Calculated properties

compound  symmetry  system  theory  result
SnAl2MgO6  P1  -  r2SCAN meta-GGA  mass per unit volume 4.66 g/cm³; cohesive energy 5.70 eV/atom
Al3MnCa2  C2  -  r2SCAN meta-GGA  mass per unit volume 2.81 g/cm³; energy relative to competing phases 56 meV/atom; cohesive energy 3.29 eV/atom; Fermi-level density of states 0.51 per eV per atom
Cu2NiZr  Cm  -  r2SCAN meta-GGA  mass per unit volume 8.34 g/cm³; energy relative to competing phases 39 meV/atom; cohesive energy 4.77 eV/atom; Fermi-level density of states 0.61 per eV per atom
FeCsSe2  C2/c  -  r2SCAN+rVV10  mass per unit volume 4.66 g/cm³; energy relative to competing phases 58 meV/atom; cohesive energy 3.69 eV/atom
CdInSbTe  R3m  -  r2SCAN+rVV10  mass per unit volume 5.70 g/cm³; energy relative to competing phases 17 meV/atom; cohesive energy 2.66 eV/atom
Ir2SiO6  P6_3/mcm  -  r2SCAN meta-GGA  mass per unit volume 7.19 g/cm³; energy relative to competing phases 388 meV/atom; cohesive energy 5.25 eV/atom; Fermi-level density of states 0.06 per eV per atom
Al5CaP3  P2_1/m  -  r2SCAN meta-GGA  mass per unit volume 2.42 g/cm³; energy relative to competing phases 78 meV/atom; cohesive energy 3.95 eV/atom; Fermi-level density of states 0.12 per eV per atom
Sn2GaSb  Pmn2_1  -  r2SCAN+rVV10  mass per unit volume 5.63 g/cm³; energy relative to competing phases 23 meV/atom; cohesive energy 3.27 eV/atom; Fermi-level density of states 0.02 per eV per atom
Ru2NdO5  Pnma  spin-paired calculation  r2SCAN meta-GGA  mass per unit volume 7.78 g/cm³; Fermi-level density of states 0.904 per eV per atom
Fe2CuAgTe4  I-4  -  r2SCAN+rVV10  mass per unit volume 6.02 g/cm³; energy relative to competing phases 76 meV/atom; cohesive energy 3.42 eV/atom
Sc3Co4Pd2In3  I4/mmm  -  r2SCAN meta-GGA  mass per unit volume 8.01 g/cm³; energy relative to competing phases 48 meV/atom; cohesive energy 4.33 eV/atom; Fermi-level density of states 0.37 per eV per atom
CaPd5C3  P-3  -  r2SCAN meta-GGA  mass per unit volume 7.97 g/cm³; energy relative to competing phases 64 meV/atom; cohesive energy 5.24 eV/atom; Fermi-level density of states 0.69 per eV per atom